First-principles data

Crystal & Case & Method & Remark & Result \\
\hline
Nb_3 on Si(100)-(2×1) fully terminated by H at one H per dimer atom & lowest energy found, reactions with the surface allowed & DFT (PBEsol) & the same calculation in r2SCAN+rVV10 missed its lab check; an atom lies within the surface; it reacts with the surface, and a lower structure may well be missing & energy per atom relative to the bulk metal 1.27 eV \\
2-atom Co cluster on clean Ge(100), p(2×2) asymmetric-dimer reconstruction & lowest energy found, reactions with the surface allowed & DFT (PBEsol) & the same calculation in r2SCAN+rVV10 missed its lab check; an atom lies within the surface; it reacts with the surface, and a lower structure may well be missing & energy per atom relative to the bulk metal 0.26 eV \\
tungsten cluster (n = 2) on a bare monoclinic-phase WO3(001) substrate & lowest-lying isomer found, unreacted with the support & DFT (PBEsol) & the same calculation in r2SCAN+rVV10 missed its lab check; an atom lies within the surface; rests on an intact structure that is metastable against reacting with the surface & energy per atom relative to the bulk metal 2.09 eV; binding energy per atom against free atoms (positive if bound) 7.05 eV \\
a 3-atom Fe cluster on monolayer MoTe2 & lowest form found, unreacted with the surface & rev-vdW-DF2 & the same calculation in r2SCAN+rVV10 missed its lab check; an atom lies within the surface; rests on an intact structure that is metastable against reacting with the surface & energy per atom relative to the bulk metal 2.08 eV; binding energy per atom against free atoms (positive if bound) 2.95 eV \\
Pd_6/RuO2(110) (clean surface) & lowest-lying isomer found, unreacted with the support & r²SCAN+rVV10 & this method missed its lab check; the slab's magnetism may be an artefact; this method wrongly makes the bulk metal magnetic & energy per atom relative to the bulk metal 1.03 eV \\
Nb4 cluster on freestanding monolayer MoS2 with one in 16 top S atoms missing & lowest-lying isomer found, unreacted with the support & DFT (PBEsol) & the same calculation in r2SCAN+rVV10 missed its lab check; rests on an intact structure that is metastable against reacting with the surface; the flat form isn't level & energy per atom relative to the bulk metal 1.82 eV \\
Re_5/GaN(10-10) (clean surface) & lowest-lying isomer found, unreacted with the support & DFT (PBEsol) & the same calculation in r2SCAN+rVV10 missed its lab check; a larger cell may hold a lower, longer shape; the program warned about an electronic state & energy per atom relative to the bulk metal 2.86 eV; binding energy per atom against free atoms (positive if bound) 5.93 eV \\